DFT results

Formula & Space group & Case & Method & Remark & Substitution energy [eV] \\
\hline
InYSe2 & R-3m & Y-site Hf, 1-in-7 replacement & revTPSS & doubtful: it includes the strain energy of another functional's geometry & 2.37 \\
WTi2C2 & R3m & Ti-site Hf (3-fold site), 1-in-14 replacement & PBEsol & - & 0.24 \\
Ga2Se2Te & I41md & Ga-site Pb, 1-in-12 replacement & r²SCAN & - & 1.38 \\
SnAuSbTe3 & P21/m & Te-site Bi (next to 3 Au, 1 Sb and 2 Sn), 1-in-12 replacement & PBEsol & - & 0.44 \\
BiNb5 & C2/m & Bi-site Sb, 1-in-4 replacement & PBEsol & - & -1.06 \\
CoWP2 & P63/mmc & Ni substituting for Co, 1 in 8 & SCAN & doubtful: it includes the strain energy of another functional's geometry & -0.04 \\
M-type GdTaO4 & C2/c & Ni substituting for Ta, 1 in 4 & PBEsol & - & 10.56 \\
FeW2B2 & P4/mbm & B-site C, 1-in-12 replacement & PET-OMat-S (machine-learned potential) & - & 1.98 \\
SnPbSe2 & R-3m & Se-site Cl (next to 6 Pb), 1-in-16 replacement & PBEsol & - & -0.22 \\
Ga4Zn7Ag & P-3m1 & Ag-site Li, 1-in-4 replacement & r²SCAN & - & -0.43 \\
PdRu3Sc4 & P4/mmm & Pd-site Cu, 1-in-4 replacement & r2SCAN+SOC & doubtful: it includes the strain energy of another functional's geometry & 1.19 \\
B20 NiSi & P213 & Fe substituting for Ni, 1 in 16 & LDA & doubtful: it includes the strain energy of another functional's geometry & -0.82 \\
Pb2Pd3Se2 & R-3m & Pb-site Sb (6-fold site), 1-in-8 replacement & PET-MAD-S 1.6 (machine-learned potential) & - & 0.49 \\
Pd2Ti & I4/mmm & Ti-site Zr, 1-in-9 replacement & N12 & - & -0.31 \\
Co4InSe8 & F-43m & Bi substituting for In, 1 in 4 & r²SCAN & - & 1.42 \\
TlBr2I & P63/mmc & Cl substituting for I, 1 in 8 & MACE-MPA-0 (machine-learned potential) & - & 0.18 \\
GeS2O8 & C2/m & O-site F (site 2 of 3), 1-in-24 replacement & HSE06+D3(BJ) & doubtful: it relaxed to a cell whose proportions differ from the given one's by over 8% & 0.75 \\
NbTaAsP & Cc & As-site Si (site 1 of 2), 1-in-8 replacement & r2SCAN+SOC & doubtful: it includes the strain energy of another functional's geometry & 1.00 \\
Nb3NaO8 & Ibam & Nb-site W (8-fold site), 1-in-6 replacement & LAK & doubtful: it includes the strain energy of another functional's geometry & 2.34 \\
ScLuY2O6 & P-6m2 & O-site Cl (next to 3 Lu), 1-in-18 replacement & MACE-MPA-0 (machine-learned potential) & - & 4.97 \\
SrMg2Rh2 & I4/mmm & Pb substituting for Mg, 1 in 10 & PBEsol & - & -0.45 \\
Li3NbO4 & P2/c & Zn substituting for Li (site 2 of 3), 1 in 12 & r²SCAN & - & 3.40 \\
WBaO4 & C2/c & O-site P, 1-in-16 replacement & r²SCAN & - & 6.11 \\
Al3GaIn2P6 & Pm & In-site Ge (site 2 of 2), 1-in-4 replacement & rev-vdW-DF2 & doubtful: it includes the strain energy of another functional's geometry & 0.96 \\
CrCaF6 & R-3 & Ca-site Zn, 1-in-4 replacement & HSE06 & doubtful: it includes the strain energy of another functional's geometry & 5.40 \\
L12 Ni3Ge & Pm-3m & Ge-site Ga, 1-in-8 replacement & LDA & doubtful: it includes the strain energy of another functional's geometry & -0.20 \\
HfZr2TiSe8 & P3m1 & Te substituting for Se (site 7 of 8), 1 in 32 & HSE06+D3(BJ) & - & 0.95 \\
ordered PtS1.5Se0.5 & - & S-site Sb (site 3 of 3) in a sheet, 1-in-18 replacement & r2SCAN+D3(BJ) & - & 1.42 \\
Co2NiCuAl4 & P4mm & Mn substituting for Ni, 1 in 4 & PBEsol & - & 0.96 \\
Sc2IrNi3 & R-3m & Lu substituting for Sc, 1 in 8 & PBEsol & - & 0.08 \\
ZnCd2Te3 & P1 & Zn-site vanadium (site 2 of 2), 1-in-4 replacement & PBEsol & - & 1.59 \\
Al3GaSc4N8 & Cm & Sc-site Mg (site 4 of 4), 1-in-8 replacement & PET-MAD-S 1.6 (machine-learned potential) & - & 3.11 \\